First-principles data

## clean NiSi(010) slab (Miller indices referred to the Pnma cell with b shortest), surface Ni atom (bonded to H and 5 Si, and to Si of the adsorbate; 0.1 Å above the adsorbate-free surface's top heavy atom) beside intact adsorbed SiH2(NHtBu)2, at a coverage of 0.44/nm²
r²SCAN+rVV10 results
remark: the thin slab distorts; the surface is metastable, as it has a lower form
nickel–hydrogen bond length: 1.56 Å
shortest Ni–Si bond length: 2.34 Å
maximum Ni–Si bond length: 2.56 Å
substrate–adsorbate bond distance d(Ni–Si): 2.24 Å